DFT results

B2 ReTi by r²SCAN → density of states within about 0.2 eV of the Fermi energy 0.762 states/eV per atom, Fermi velocity averaged over the Fermi surface 6.122 10⁵ m/s, ħω_p (directional average) 7.770 eV, direction-averaged ρλ 6.271 10⁻¹⁶ Ω m²
Cu3HfS4 [I-42m] by optB88-vdW → density of states within about 0.2 eV of the Fermi energy 1.060 states/eV per atom
Ta2Zr2CN [P2/m] by HSE → density of states within about 0.2 eV of the Fermi energy 0.336 states/eV per atom
TaZr2N3 [Immm] by DFT-LDA → density of states within about 0.2 eV of the Fermi energy 0.354 states/eV per atom
GaInMn6C2 [Fm-3m], -1% [001] uniaxial strain by GGA-PBEsol → density of states within about 0.2 eV of the Fermi energy 0.766 states/eV per atom, spin polarisation near the Fermi level -38.87 %, largest atomic spin magnetic moment 1.275 μ_B, energy relative to the unstrained structure 1.388 meV per atom, applied uniaxial stress (σ > 0 for tension) -4.221 GPa
ZnRhSc2 [Fm-3m] by optPBE-vdW → density of states within about 0.2 eV of the Fermi energy 0.643 states/eV per atom, Fermi velocity averaged over the Fermi surface 5.086 10⁵ m/s
AlLa2SrC [P4/mmm] by GGA-PBEsol → density of states within about 0.2 eV of the Fermi energy 1.109 states/eV per atom, ħω_p (directional average) 3.232 eV, intraband plasma energy for polarisation parallel to the basal plane 3.316 eV, free-carrier plasma energy in the c direction 3.059 eV, direction-averaged ρλ 16.52 10⁻¹⁶ Ω m², ρλ figure of merit for basal-plane transport 16.05 10⁻¹⁶ Ω m²
Lu2Y2O [P4/mmm] by r²SCAN → density of states within about 0.2 eV of the Fermi energy 1.099 states/eV per atom, ħω_p (directional average) 3.464 eV, intraband plasma energy for polarisation parallel to the basal plane 3.448 eV, free-carrier plasma energy in the c direction 3.496 eV, direction-averaged ρλ 14.10 10⁻¹⁶ Ω m², ρλ figure of merit for basal-plane transport 14.64 10⁻¹⁶ Ω m²
ReSn2S2Se4 [P3m1] by rev-vdW-DF2 → density of states within about 0.2 eV of the Fermi energy 0.385 states/eV per atom
PdRuTi4 [P4/mmm] by optPBE-vdW → density of states within about 0.2 eV of the Fermi energy 0.736 states/eV per atom
VRhZn [P4/nmm], -2% biaxial strain in the (001) plane by r²SCAN+D3(BJ)-ATM (remark: doubtful: the average over energy may be far from the value at the Fermi level itself, and can even change the other way) → density of states within about 0.2 eV of the Fermi energy 0.598 states/eV per atom
Co3AsTe4 [I-42m] by HSE12s → density of states within about 0.2 eV of the Fermi energy 0.470 states/eV per atom, spin polarisation near the Fermi level -91.68 %, largest atomic spin magnetic moment 2.716 μ_B
CuIrHf [Cmcm], -0.75% equibiaxial strain in (010) by r²SCAN+rVV10 → density of states within about 0.2 eV of the Fermi energy 0.529 states/eV per atom, energy relative to the unstrained structure 1.579 meV per atom, average in-plane normal stress (+ tensile, − compressive) -2.238 GPa
IrTa [P4/mmm], +1% [100] uniaxial strain by mBEEF → density of states within about 0.2 eV of the Fermi energy 0.686 states/eV per atom, Fermi velocity averaged over the Fermi surface 6.715 10⁵ m/s, energy relative to the unstrained structure 1.699 meV per atom, applied uniaxial stress (σ > 0 for tension) 3.720 GPa
Co2LaMgP2 [P-3m1] by HSEsol → density of states within about 0.2 eV of the Fermi energy 0.417 states/eV per atom, modulus of rigidity (Hill average) 80.03 GPa, E_Hill 200.8 GPa, elastic stiffness coefficient c11 245.2 GPa, elastic stiffness coefficient c12 86.72 GPa, elastic stiffness coefficient c13 80.16 GPa
Ni2AuZn3 [P4/mmm], on the lattice of Ni2AuCu3 by optB86b-vdW+SOC (remark: doubtful) → density of states within about 0.2 eV of the Fermi energy 0.416 states/eV per atom
WVGe4 [C2/m] by optB88-vdW → density of states within about 0.2 eV of the Fermi energy 0.392 states/eV per atom
PdAu [Pmmn], using the AuCu cell parameters by GGA-PBEsol → density of states within about 0.2 eV of the Fermi energy 0.728 states/eV per atom, Fermi velocity averaged over the Fermi surface 4.302 10⁵ m/s
AgY2Cd [P4/mmm] by mBEEF → density of states within about 0.2 eV of the Fermi energy 0.697 states/eV per atom, Fermi velocity averaged over the Fermi surface 4.048 10⁵ m/s
Cd3SeC3 [P-6m2], using the Ca3SeC3 cell parameters by HISS → density of states within about 0.2 eV of the Fermi energy 0.258 states/eV per atom
L12 Rh3V, +1.5% [111] uniaxial strain by rev-vdW-DF2 → density of states within about 0.2 eV of the Fermi energy 0.622 states/eV per atom, Fermi velocity averaged over the Fermi surface 4.739 10⁵ m/s, energy relative to the unstrained structure 4.490 meV per atom, applied uniaxial stress (σ > 0 for tension) 7.034 GPa
Al3RhIr2 [Cmmm], -1% equibiaxial strain in (001) by TPSS (remark: doubtful: the average over energy may be far from the value at the Fermi level itself, and can even change the other way) → density of states within about 0.2 eV of the Fermi energy 0.294 states/eV per atom
Pt2Mo [Immm], -1% [010] uniaxial strain by GGA-PBEsol → density of states within about 0.2 eV of the Fermi energy 0.609 states/eV per atom, Fermi velocity averaged over the Fermi surface 5.313 10⁵ m/s, energy relative to the unstrained structure 1.315 meV per atom, applied uniaxial stress (σ > 0 for tension) -2.883 GPa
GaNiP [F-43m] by GGA-PBEsol → density of states within about 0.2 eV of the Fermi energy 0.298 states/eV per atom, Fermi velocity averaged over the Fermi surface 6.343 10⁵ m/s, modulus of rigidity (Hill average) 32.22 GPa, E_Hill 89.74 GPa, elastic stiffness coefficient c11 166.5 GPa, elastic stiffness coefficient c12 125.2 GPa